With HSE03, we obtain for the Hf₄ZnGa(101) surface [P4/mcc] (4.0 Å thick film) (remark: doubtful: it includes the strain energy of another functional's geometry) a surface energy σ of 1.8 J/m².

With r2SCAN meta-GGA, we obtain for lithium substituting for gallium (site 1 of 3) in Ba₂AgGa₄Ge₃ [C222] (site fraction 1/12) a unit-cell parameter a of 6.567 Å, a b of 6.586 Å, a lattice constant c of 10.54 Å, an average distance from the dopant site to its 4 nearest neighbors of 2.722 Å and a relative variation of the volume per atom of -0.766 %.

With optPBE-vdW, we obtain for indium substituting for magnesium in MgLaNi₂As₂ [C2/m] (site fraction 1/4) a mean density of states in a window of roughly ±0.4 eV centred on E_F of 0.470 states/eV per atom.

Calculations on Pt3NiCuAl3 [R3] with HSE06 hybrid DFT yield a mean density of states in a window of roughly ±0.4 eV centred on E_F of 0.343 states/eV per atom.